Compound	System	Theory	Remark	Result
reaction Al(C2H5)3(g) + 1/3 [CuI]3(g) → Cu(s) + Al(C2H5)2I(g) + 1/2 C2H4(g) + 1/2 C2H6(g)	-	optB88-vdW//rev-vdW-DF2	this method missed its lab check, putting depositions too far uphill	ΔG_rxn (200 °C, each gas at 1 bar) -1.25 eV; ΔG_rxn (300 °C, each gas at 1 bar) -1.32 eV; ΔG_rxn (400 °C, each gas at 1 bar) -1.39 eV
the reaction RuCp2(g) + CH3OH(g) → Ru(s) + 2 CpH(g) + HCHO(g)	-	RPBE//rev-vdW-DF2	this method missed its lab check, putting depositions too far uphill	ΔG_rxn (200 °C, each gas at 1 bar) 0.07 eV; ΔG_rxn (300 °C, each gas at 1 bar) -0.12 eV
reaction 2 Al(C2H5)3(g) + 1/2 [Cu(Me-amd)]2(g) → CuAl2(s) + CH3CHNCH3(g) + 6 C2H4(g) + HCN(g) + 7/2 H2(g)	Me-amd: N,N'-dimethylacetamidinate	r²SCAN+rVV10//rev-vdW-DF2	this method missed its lab check, putting depositions too far uphill	ΔG_rxn (200 °C, each gas at 1 bar) 0.07 eV